{"compound": "Cu2ScSi2Y", "space_group": "Imm2", "method": "HSE", "formation enthalpy [eV atom⁻¹]": -0.7}
{"compound": "N3Rb", "space_group": "P4/mmm", "method": "RPA@r2SCAN", "formation enthalpy [eV atom⁻¹]": 0.0, "expt.": "N3Rb (I4/mcm): formation enthalpy -0.42 kJ/mol, or -0.0011 eV/atom (298 K)"}
{"compound": "Al2Nb2Zr", "space_group": "P4/mbm", "method": "r²SCAN", "formation enthalpy [eV atom⁻¹]": -0.4}
{"compound": "Al3Ba2Sn", "space_group": "Pmm2", "method": "vdW-DF-C09", "remark": "doubtful: it includes the strain energy of another functional's geometry", "formation enthalpy [eV atom⁻¹]": -0.5}
{"compound": "Heusler CuRh2Sn", "space_group": "Fm-3m", "method": "rev-vdW-DF2", "formation enthalpy [eV atom⁻¹]": -0.1}
{"compound": "In2Nb2NiPdZn2", "space_group": "P-4m2", "method": "GGA-PBEsol", "formation enthalpy [eV atom⁻¹]": 0.0}
{"compound": "AgCuAl", "space_group": "I4mm", "method": "GGA-PBEsol", "formation enthalpy [eV atom⁻¹]": -0.1}
{"compound": "AlS3Si", "space_group": "P-31m", "method": "SOGGA", "remark": "doubtful: it includes the strain energy of another functional's geometry", "formation enthalpy [eV atom⁻¹]": -0.8}
{"compound": "MgMn3STe3", "space_group": "C2", "method": "GGA-PBEsol", "formation enthalpy [eV atom⁻¹]": -0.3}
{"compound": "Sc4SiZn3", "space_group": "R-3m", "method": "GGA-PBEsol", "formation enthalpy [eV atom⁻¹]": -0.5}
{"compound": "AgPtTi4", "space_group": "P4/mmm", "method": "BEEF-vdW", "formation enthalpy [eV atom⁻¹]": -0.3}
{"compound": "I8NaRb3", "space_group": "Cm", "method": "vdW-DF3-opt2", "formation enthalpy [eV atom⁻¹]": -1.3}
{"compound": "Al4Li3SiSr2", "space_group": "P-4m2", "method": "LDA", "remark": "doubtful: it includes the strain energy of another functional's geometry", "formation enthalpy [eV atom⁻¹]": -0.2}
{"compound": "B4TaV", "space_group": "P6/mmm", "method": "HSE", "remark": "doubtful: it includes the strain energy of another functional's geometry", "formation enthalpy [eV atom⁻¹]": -0.8}
{"compound": "PtRuW2", "space_group": "P4/mmm", "method": "MS-B86bl", "formation enthalpy [eV atom⁻¹]": -0.2}
{"compound": "GaIn3S4Te2", "space_group": "Cm", "method": "GGA-PBEsol", "formation enthalpy [eV atom⁻¹]": -0.4}